r2SCAN+rVV10 run on fcc Ni(111)/rutile CoF2(110) junction finished: shortest distance across = 1.94 Å, interface dipole = -0.74 eV
r2SCAN with HSE06 band edges run on Bi on F-terminated diamond(111) (remark: this method failed its lab check) finished: electron barrier = 0.65 eV, hole barrier = 4.65 eV
a dielectric-dependent hybrid+SOC run on β-AlGaO3/β-(Al0.75In0.25)2O3 heterostructure on a (001) β-AlGaO3 substrate finished: electron barrier from the first layer into the second = -0.221 eV, computed first layer's gap = 6.349 eV, computed second layer's gap = 6.143 eV
r2SCAN+rVV10 run on interface between Al3Sc(111) and InTaO4(010) (remark: this method failed its lab check) finished: work of separation = 1.84 J/m², work of adhesion (at most twice the metal's surface energy) = 1.84 J/m², contact angle = 77 degrees